Calculations on Ag1 As1 O4 Pb1 (P-1) with r²SCAN yield a number of electrons in occupied 4s states per As atom of 0.5, an occupied As 4s band center relative to the valence band maximum of -9.27 eV, a number of electrons in occupied 4p states per As atom of 1.2, an occupied As 4p band center relative to the valence band maximum of -5.51 eV, a number of electrons in occupied 2p states per O atom of 5.0 and an occupied O 2p band center relative to the valence band maximum of -3.37 eV. Calculations on Ag3 Bi3 Mn1 Se8 (R-3m) with r²SCAN+rVV10 yield a number of electrons in occupied 4d states per Ag atom of 9.8, an E_F-referenced center of mass of the occupied Ag 4d partial DOS of -3.79 eV, a number of electrons in occupied 6s states per Bi atom of 2.0, an E_F-referenced center of mass of the occupied Bi 6s partial DOS of -10.63 eV, a number of electrons in occupied 6p states per Bi atom of 2.4 and a number of electrons in occupied 3d states per Mn atom of 5.3. Calculations on In2 Ir1 La4 (C2/m) with r²SCAN yield a number of electrons in occupied 5s states per In atom of 1.2, an E_F-referenced center of mass of the occupied In 5s partial DOS of -5.21 eV, a number of electrons in occupied 5p states per In atom of 2.2 and an E_F-referenced center of mass of the occupied In 5p partial DOS of -1.13 eV. With r²SCAN, we obtain for As3 C3 Mo2 Ti4 (C2/c) a number of electrons in occupied 4s states per As atom of 1.6, an E_F-referenced center of mass of the occupied As 4s partial DOS of -11.63 eV, a number of electrons in occupied 4p states per As atom of 3.7 and an E_F-referenced center of mass of the occupied As 4p partial DOS of -3.75 eV. With r²SCAN, we obtain for Mg1 Ti3 Zn6 (P21/m) a number of electrons in occupied 3d states per Ti atom of 3.3, an E_F-referenced center of mass of the occupied Ti 3d partial DOS of -1.56 eV, a number of electrons in occupied 3d states per Zn atom of 10 and an E_F-referenced center of mass of the occupied Zn 3d partial DOS of -7.57 eV. Calculations on Mo4 Sc2 Si5 (Ibam) with r²SCAN yield a number of electrons in occupied 3d states per Sc atom of 2.0, an E_F-referenced center of mass of the occupied Sc 3d partial DOS of -2.33 eV, a number of electrons in occupied 4d states per Mo atom of 5.5, an E_F-referenced center of mass of the occupied Mo 4d partial DOS of -2.76 eV, a number of electrons in occupied 3p states per Si atom of 2.8 and an E_F-referenced center of mass of the occupied Si 3p partial DOS of -3.79 eV. With r²SCAN, we obtain for Al10 Ir2 La1 (Cmcm) a number of electrons in occupied 5d states per La atom of 2.6, an E_F-referenced center of mass of the occupied La 5d partial DOS of -3.14 eV, a number of electrons in occupied 4f states per La atom of 0.2, an E_F-referenced center of mass of the occupied La 4f partial DOS of -2.03 eV, a number of electrons in occupied 5d states per Ir atom of 8.2 and an E_F-referenced center of mass of the occupied Ir 5d partial DOS of -4.04 eV. With r²SCAN+rVV10, we obtain for C4H6NO5Rh (P21/c) a number of electrons in occupied 2p states per N atom of 2.8, an occupied N 2p band center relative to the valence band maximum of -7.09 eV, a number of electrons in occupied 1s states per H atom of 0.6, an occupied H 1s band center relative to the valence band maximum of -5.67 eV, a number of electrons in occupied 4d states per Rh atom of 7.5 and an occupied Rh 4d band center relative to the valence band maximum of -2.53 eV. Calculations on Fe4 Pd3 Pt2 (C2/m) with r²SCAN yield a number of electrons in occupied 3d states per Fe atom of 6.5, an E_F-referenced center of mass of the occupied Fe 3d partial DOS of -3.36 eV, a number of electrons in occupied 4d states per Pd atom of 9.3, an E_F-referenced center of mass of the occupied Pd 4d partial DOS of -3.38 eV, a number of electrons in occupied 5d states per Pt atom of 9.1 and an E_F-referenced center of mass of the occupied Pt 5d partial DOS of -3.65 eV. With r²SCAN, we obtain for O9 Sc1 Sr3 Ti2 (P-3m1) a number of electrons in occupied 3d states per Sc atom of 1.3, an E_F-referenced center of mass of the occupied Sc 3d partial DOS of -2.62 eV, a number of electrons in occupied 3d states per Ti atom of 2.0, an E_F-referenced center of mass of the occupied Ti 3d partial DOS of -3.11 eV, a number of electrons in occupied 2p states per O atom of 5.0 and an E_F-referenced center of mass of the occupied O 2p partial DOS of -1.99 eV. Calculations on C10H18O6 (P21/c) with r²SCAN+rVV10 yield a number of electrons in occupied 2p states per C atom of 2.7, an occupied C 2p band center relative to the valence band maximum of -4.90 eV, a number of electrons in occupied 1s states per H atom of 0.6, an occupied H 1s band center relative to the valence band maximum of -5.36 eV, a number of electrons in occupied 2p states per O atom of 4.8 and an occupied O 2p band center relative to the valence band maximum of -3.90 eV. With r²SCAN, we obtain for Ga4 Ni6 Y1 (P-6m2) a number of electrons in occupied 4d states per Y atom of 2.1, an E_F-referenced center of mass of the occupied Y 4d partial DOS of -2.75 eV, a number of electrons in occupied 3d states per Ni atom of 8.9, an E_F-referenced center of mass of the occupied Ni 3d partial DOS of -1.90 eV, a number of electrons in occupied 4s states per Ga atom of 1.2 and an E_F-referenced center of mass of the occupied Ga 4s partial DOS of -7.13 eV. Calculations on Li2V(AsO4)(CO3) (P21/m) with r²SCAN yield a number of electrons in occupied 3d states per V atom of 3.1, an occupied V 3d band center relative to the valence band maximum of -2.39 eV, a number of electrons in occupied 2p states per C atom of 1.4, an occupied C 2p band center relative to the valence band maximum of -7.95 eV, a number of electrons in occupied 4s states per As atom of 0.5 and an occupied As 4s band center relative to the valence band maximum of -10.81 eV. With r²SCAN, we obtain for B6 Cr1 Ta2 (P6/mmm) a number of electrons in occupied 5d states per Ta atom of 3.9, an E_F-referenced center of mass of the occupied Ta 5d partial DOS of -5.04 eV, a number of electrons in occupied 3d states per Cr atom of 5.0, an E_F-referenced center of mass of the occupied Cr 3d partial DOS of -2.72 eV, a number of electrons in occupied 2p states per B atom of 2.5 and an E_F-referenced center of mass of the occupied B 2p partial DOS of -6.47 eV. With r²SCAN+rVV10, we obtain for C10H9N3O3 (P-1) a number of electrons in occupied 2p states per N atom of 3.1 and an occupied N 2p band center relative to the valence band maximum of -4.31 eV. Calculations on C32H28N6NiO4 (P-1) with r²SCAN+rVV10 yield a number of electrons in occupied 2p states per C atom of 2.8, an occupied C 2p band center relative to the valence band maximum of -5.47 eV, a number of electrons in occupied 2p states per O atom of 4.5 and an occupied O 2p band center relative to the valence band maximum of -4.83 eV. With r²SCAN, we obtain for Ca3AgO4 (Pm-3m) a number of electrons in occupied 4d states per Ag atom of 9.6, an E_F-referenced center of mass of the occupied Ag 4d partial DOS of -3.57 eV, a number of electrons in occupied 2p states per O atom of 5.3 and an E_F-referenced center of mass of the occupied O 2p partial DOS of -2.32 eV. With r²SCAN+rVV10, we obtain for K2TaCl6 (Fm-3m) a number of electrons in occupied 3p states per K atom of 6.0, an occupied K 3p band center relative to the valence band maximum of -14.68 eV, a number of electrons in occupied 5d states per Ta atom of 3.4, a number of electrons in occupied 3p states per Cl atom of 5.5 and an occupied Cl 3p band center relative to the valence band maximum of -4.65 eV. With r²SCAN, we obtain for Cd2 S3 Zn1 (Imm2) a number of electrons in occupied 4d states per Cd atom of 10, an occupied Cd 4d band center relative to the valence band maximum of -7.65 eV, a number of electrons in occupied 3d states per Zn atom of 10, an occupied Zn 3d band center relative to the valence band maximum of -5.99 eV, a number of electrons in occupied 3p states per S atom of 5.2 and an occupied S 3p band center relative to the valence band maximum of -2.19 eV. With r²SCAN, we obtain for Fe3 Rh1 Sb8 (P2/m) a number of electrons in occupied 3d states per Fe atom of 6.9, an E_F-referenced center of mass of the occupied Fe 3d partial DOS of -2.08 eV, a number of electrons in occupied 4d states per Rh atom of 8.5, an E_F-referenced center of mass of the occupied Rh 4d partial DOS of -2.84 eV, a number of electrons in occupied 5s states per Sb atom of 1.7 and an E_F-referenced center of mass of the occupied Sb 5s partial DOS of -9.40 eV. Calculations on Fe3(AsO4)2(O2)4 (P1) with r²SCAN+U yield a number of electrons in occupied 2p states per O atom of 4.5 and an occupied O 2p band center relative to the valence band maximum of -3.48 eV. Calculations on B1 K1 O8 P2 Sr1 (Cc) with r²SCAN yield a number of electrons in occupied 3p states per K atom of 6.0, an occupied K 3p band center relative to the valence band maximum of -10.75 eV, a number of electrons in occupied 2p states per B atom of 1.1, an occupied B 2p band center relative to the valence band maximum of -6.75 eV, a number of electrons in occupied 3p states per P atom of 1.1 and an occupied P 3p band center relative to the valence band maximum of -4.89 eV. Calculations on O8 P2 Pd1 Sr1 (P-3) with r²SCAN yield a number of electrons in occupied 4d states per Pd atom of 7.8, an occupied Pd 4d band center relative to the valence band maximum of -3.57 eV, a number of electrons in occupied 3p states per P atom of 1.1, an occupied P 3p band center relative to the valence band maximum of -5.00 eV, a number of electrons in occupied 2p states per O atom of 5.0 and an occupied O 2p band center relative to the valence band maximum of -2.88 eV. With r²SCAN+U, we obtain for Cs2 F6 Pu1 (P-3m1) a number of electrons in occupied 5p states per Cs atom of 5.9, an occupied Cs 5p band center relative to the valence band maximum of -6.12 eV, a number of electrons in occupied 6d states per Pu atom of 1.2, an occupied Pu 6d band center relative to the valence band maximum of -3.79 eV, a number of electrons in occupied 5f states per Pu atom of 4.7 and an occupied Pu 5f band center relative to the valence band maximum of -1.16 eV. Calculations on Ag3 Sn5 Sr2 (Ibam) with r²SCAN yield a number of electrons in occupied 4d states per Ag atom of 9.8, an E_F-referenced center of mass of the occupied Ag 4d partial DOS of -5.29 eV, a number of electrons in occupied 5s states per Sn atom of 1.6, an E_F-referenced center of mass of the occupied Sn 5s partial DOS of -7.40 eV, a number of electrons in occupied 5p states per Sn atom of 3.1 and an E_F-referenced center of mass of the occupied Sn 5p partial DOS of -2.85 eV. Calculations on C7H5ClN2O2 (P-1) with r²SCAN+rVV10 yield a number of electrons in occupied 2p states per C atom of 2.4, an occupied C 2p band center relative to the valence band maximum of -5.55 eV, a number of electrons in occupied 1s states per H atom of 0.6, an occupied H 1s band center relative to the valence band maximum of -6.10 eV, a number of electrons in occupied 2p states per O atom of 4.3 and an occupied O 2p band center relative to the valence band maximum of -4.35 eV. Calculations on Al1 Ir2 La2 (C2/c) with r²SCAN yield a number of electrons in occupied 3p states per Al atom of 2.0 and an E_F-referenced center of mass of the occupied Al 3p partial DOS of -2.80 eV. Calculations on manganese dioxide (Pbcn) with r²SCAN+U yield a number of electrons in occupied 3d states per Mn atom of 4.8, an occupied Mn 3d band center relative to the valence band maximum of -4.35 eV, a number of electrons in occupied 2p states per O atom of 4.9 and an occupied O 2p band center relative to the valence band maximum of -3.43 eV. With r²SCAN, we obtain for LaPdCuGa (R3m) a number of electrons in occupied 3d states per Cu atom of 9.7, an E_F-referenced center of mass of the occupied Cu 3d partial DOS of -3.30 eV, a number of electrons in occupied 4s states per Ga atom of 1.2, an E_F-referenced center of mass of the occupied Ga 4s partial DOS of -6.86 eV, a number of electrons in occupied 4p states per Ga atom of 2.4 and an E_F-referenced center of mass of the occupied Ga 4p partial DOS of -2.60 eV. With r²SCAN+rVV10, we obtain for ReCO4N3H6 (P-1) a number of electrons in occupied 2p states per N atom of 4.2, an occupied N 2p band center relative to the valence band maximum of -4.77 eV, a number of electrons in occupied 1s states per H atom of 0.5 and an occupied H 1s band center relative to the valence band maximum of -7.19 eV. With r²SCAN, we obtain for La3FeAl3Si2 (P-62m) a number of electrons in occupied 3p states per Al atom of 2.1, an E_F-referenced center of mass of the occupied Al 3p partial DOS of -2.84 eV, a number of electrons in occupied 3p states per Si atom of 2.9 and an E_F-referenced center of mass of the occupied Si 3p partial DOS of -2.14 eV. With r²SCAN, we obtain for B4 Ba1 Pt4 (I4/m) a number of electrons in occupied 5p states per Ba atom of 6.0, an E_F-referenced center of mass of the occupied Ba 5p partial DOS of -13.35 eV, a number of electrons in occupied 5d states per Pt atom of 8.8, an E_F-referenced center of mass of the occupied Pt 5d partial DOS of -4.66 eV, a number of electrons in occupied 2p states per B atom of 2.5 and an E_F-referenced center of mass of the occupied B 2p partial DOS of -4.98 eV.